Computed values

In4Sb3As [P-43m], neutral In vacancy, 32-atom cell
functional: PBEsol
mean outward relaxation of the nearest neighbours around the defect: -0.463 Å
largest host-atom relaxation distance: 0.517 Å

Sn2S3Se [P3m1], neutral Se-on-S antisite (site 3 of 6), 36-atom cell
functional: PBE+D3(BJ)
mean outward relaxation of the nearest neighbours around the defect: 0.038 Å
largest host-atom relaxation distance: 0.041 Å

Pt3Se2Te4 [Cm], neutral missing Te atom (VTe) (site 3 of 4), calculated in a cell of 27 atoms
functional: r2SCAN
mean outward relaxation of the nearest neighbours around the defect: 0.062 Å
largest host-atom relaxation distance: 0.146 Å

ZrCuSiAs [P4/nmm], neutral Si-on-Cu antisite, 32-atom cell
functional: PBE
mean outward relaxation of the nearest neighbours around the defect: 0.020 Å
largest host-atom relaxation distance: 0.139 Å